DFT results

cubic Zn3PtSn8 (Pm-3m, no. 221) | DFT (r2SCAN) | formation energy per atom: 0.03 eV/atom
RbMgBi (P4/nmm), -2.25% biaxial strain in the (110) plane | DFT (r2SCAN) | E(ε) − E(0): 5.602 meV per atom | direction-averaged in-plane stress σip (positive for tension): -1.173 GPa
tetragonal TaSn (I4/mmm, no. 139) | DFT (PBEsol) | volume: 22.1 Å³ per atom
hexagonal close-packed ruthenium, +1.5% [0001] uniaxial strain | MACE-MPA-0 (machine-learned potential) | E(ε) − E(0): 5.329 meV per atom | uniaxial normal stress (compression negative): 8.158 GPa